| Formula | Symmetry | Case | Functional | Remark | Result |
|---|---|---|---|---|---|
| stannite Cu2CdGeTe4 | - | - | ωB97X | doubtful | calculated largest energy gap near the Fermi level 4.564 eV |
| (100) tetragonal SrMgZnGe2 surface | No. 119 | 8.8-Å-thick slab | AM05 | doubtful | E_vac − E_F 2.69 eV |
| tetragonal Nb4Co5Sb5 | No. 82 | neutral V_{Co} center (7-fold site), supercell of 28 atoms | r2SCAN | - | average outward movement of the atoms coordinating the defect site -0.049 Å; largest displacement of a host atom 0.088 Å |
| (010) monoclinic Rb2Se5 surface | No. 12 | 21.2-Å-thick slab | r2SCAN | - | EA 3.44 eV |